Simulation summary

compound & theory & remark & result \\
\hline
amorphous Si–Zr–B–O (24.9 at.% Si, 7.1 at.% Zr, 1.7 at.% B and 66.4 at.% O) & r2SCAN with HSE06's shift & a learned potential made the glass & theoretical Tauc gap 6.097 eV; refractive index at 633 nm 1.612 \\
amorphous GeSbTe (atomic ratio Ge:Sb:Te = 18:37:45) & r2SCAN with HSE06's shift & a learned potential made the glass; this method failed a lab check: Tauc gap, between like materials & theoretical Tauc gap 0.440 eV \\
amorphous Al–Ta–O (30.6 at.% Al, 6.7 at.% Ta and 62.7 at.% O) & r2SCAN with HSE06's shift & a learned potential made the glass & theoretical Tauc gap 5.282 eV; refractive index at 633 nm 1.784 \\
amorphous Ta94Nb6 oxide & r2SCAN with HSE06's shift & a learned potential made the glass & theoretical Tauc gap 4.597 eV; refractive index at 633 nm 2.112 \\
amorphous Zr–Si–Ti–O (23.7 at.% Zr, 5 at.% Si, 4.7 at.% Ti and 66.7 at.% O) & r2SCAN with HSE06's shift & a learned potential made the glass & theoretical Tauc gap 4.573 eV; refractive index at 633 nm 2.105 \\
amorphous Si–Al–B–O–N (16.6 at.% Si, 15.7 at.% Al, 10.2 at.% B, 28.8 at.% O and 28.8 at.% N) & r2SCAN with HSE06's shift & a learned potential made the glass & theoretical Tauc gap 5.080 eV; refractive index at 633 nm 1.804 \\
amorphous GeSiTeSe (atomic ratio Ge:Si:Te:Se = 45:12:18:25) & r2SCAN with HSE06's shift & a learned potential made the glass; this method failed a lab check: Tauc gap, between like materials & theoretical Tauc gap 0.689 eV \\
amorphous Si–Al–O–N (31.7 at.% Si, 3.1 at.% Al, 59.3 at.% O and 5.9 at.% N) & r2SCAN with HSE06's shift & a learned potential made the glass & theoretical Tauc gap 6.709 eV; refractive index at 633 nm 1.517 \\